Computed values

| compound | space group | method | remark | formation energy [eV per atom] |
|---|---|---|---|---|
| ordered PtGe0.125Si0.875 | No. 8 | PBEsol | - | -0.71 |
| ScGe2InTe5 | No. 156 | rVV10 | - | -0.42 |
| Cr4SeTe3 | P4mm | PBE+D3(BJ) | - | -0.01 |
| Mn4GaAlB4 | No. 12 | r2SCAN | doubtful: it includes the strain energy of another functional's geometry | -0.26 |
| In3ScO6 | No. 146 | PBE | - | -1.99 |
| MoReS2Se2 | P3m1 | MACE-MPA-0 (machine-learned potential) | doubtful: it includes the strain energy of another functional's geometry | -0.46 |
| PbZrCl6 | No. 51 | MACE-MPA-0 (machine-learned potential) | doubtful: it includes the strain energy of another functional's geometry | -1.37 |
| Sr2TiNbO6 | No. 123 | PBEsol | - | -3.15 |
| V2SiC | P4/mmm | PBE | - | 0.20 |
| Lu2ZrN2S2 | P-6m2 | SevenNet-l3i5 (machine-learned potential) | - | -1.50 |
| Mo2Ru3 | P-3m1 | r2SCAN | - | 0.16 |
| YTiO3 | No. 167 | PBEsol | - | -3.28 |